Simulation summary

ordered Hf₀.₅Zr₀.₅O₂ [Pc], F_O–v_O center, polar orthorhombic phase, Hf and Zr in alternate (001) planes, charge 0, spin 1/2, on the O site with 2 Hf and 1 Zr at a mean 2.11 Å and the O site with 2 Hf and 2 Zr at a mean 2.19 Å, about C1 symmetry, nucleus: Zr with 6 O at 2.05 to 2.27 Å, 3.53 Å from the atom with the most spin
functional: r2SCAN on HSE06 geometries
net spin on the atom (in its Voronoi cell): 0.132 electrons

zinc-blende Si₀.₅Ge₀.₅, v_Ge–v_Si center, an ordered alloy, charge -1, spin 1/2, about C1 symmetry, nucleus: Si with 3 Ge at 2.40 to 2.51 Å, 5.75 Å from the atom with the most spin
functional: hybrid DFT (HSE06)
remark: the ground state is unsure; sensitive to the k-mesh
net spin on the atom (in its Voronoi cell): -0.044 electrons
net s spin on the atom (in its PAW sphere): -0.008 electrons
net p spin on the atom (in its PAW sphere): -0.016 electrons
net d spin on the atom (in its PAW sphere): 0.001 electrons

HfSiO4 [I41/amd], N on O's site next to a vacancy of O, charge +2, spin 1/2, about Cs symmetry, nucleus: Hf with 6 O at 2.04 to 2.32 Å and 1 N at 2.20 Å, 2.2 Å from the atom with the most spin
functional: hybrid DFT (HSE06)
net spin on the atom (in its Voronoi cell): -0.007 electrons
net s spin on the atom (in its PAW sphere): -0.001 electrons
net p spin on the atom (in its PAW sphere): -0.001 electrons
net d spin on the atom (in its PAW sphere): -0.007 electrons

diamond cubic Si, Co_Si center, charge 0, spin 1/2, about C3v symmetry, nucleus: Si with 4 Si at 2.34 to 2.36 Å, 3.91 Å from the atom with the most spin, mean of 3 alike
functional: hybrid DFT (HSE06)
remark: not fully relaxed; may be spin-contaminated
net spin on the atom (in its Voronoi cell): 0.015 electrons
net s spin on the atom (in its PAW sphere): 0.002 electrons
net p spin on the atom (in its PAW sphere): 0.007 electrons

beta-N₄Si₃, C_Si–Oᵢ center, charge -1, spin 1/2, about C1 symmetry, nucleus: Si with 4 N at 1.71 to 1.74 Å, 1.71 Å from the atom with the most spin
functional: DD-PBE0 on HSE06 geometries
remark: this charge is never the stable one
net spin on the atom (in its Voronoi cell): 0.014 electrons

low quartz (O₂Si), Os_Si center, charge +1, spin 1/2, about C2 symmetry, nucleus: Si with 4 O at 1.60 to 1.62 Å, 5.56 Å from the atom with the most spin, mean of 2 alike
functional: r2SCAN on HSE06 geometries
net spin on the atom (in its Voronoi cell): 0.000 electrons

diamond-cubic Ge, v_Ge–v_Ge center, at the measured lattice, charge -3, spin 1/2, about C1 symmetry, nucleus: Ge with 4 Ge at 2.46 to 2.52 Å, 5.63 Å from the atom with the most spin
functional: PBEsol on HSE06 geometries
remark: probably depends on the cell's size; sensitive to the k-mesh
net spin on the atom (in its Voronoi cell): 0.020 electrons

4H-CSi [P6₃mc], Al_Si–v_C center, 4H polytype, charge 0, spin 1/2, on the hexagonal site of C and the quasi-cubic site of Si, about Cs symmetry, nucleus: Si with 4 C at 1.88 Å, 3.01 Å from the atom with the most spin
functional: r2SCAN on HSE06 geometries
net spin on the atom (in its Voronoi cell): 0.021 electrons

α-Al2O3 [R-3c], F on O's site next to a vacancy of O, charge 0, spin 1/2, about C1 symmetry, nucleus: Al with 4 O at 1.84 to 1.97 Å and 1 F at 2.07 Å, 2.62 Å from the atom with the most spin
functional: DD-PBE0 on HSE06 geometries
net spin on the atom (in its Voronoi cell): 0.234 electrons

wurtzite OZn [P6₃mc], Cu_Zn center, charge 0, spin 1/2, about Cs symmetry, nucleus: Cu with 4 O at 1.89 to 2.01 Å, part of the defect and with the most spin
functional: r2SCAN on HSE06 geometries
remark: its structure isn't quite that of the measured centre
net spin on the atom (in its Voronoi cell): 0.706 electrons

C [Fd3̄m], Cl_C center, charge +2, spin 1/2, about C3v symmetry, nucleus: C with 4 C at 1.51 to 1.55 Å, 4.29 Å from the atom with the most spin, mean of 3 alike
functional: r2SCAN on HSE06 geometries
net spin on the atom (in its Voronoi cell): 0.006 electrons

N₂OSi₂ [Cmc2₁], P_Si–Hᵢ center, charge +1, spin 1/2, about C1 symmetry, nucleus: Si with 1 O at 1.61 Å and 3 N at 1.71 to 1.78 Å, 2.88 Å from the atom with the most spin
functional: r2SCAN on HSE06 geometries
remark: this charge is never the stable one
net spin on the atom (in its Voronoi cell): -0.001 electrons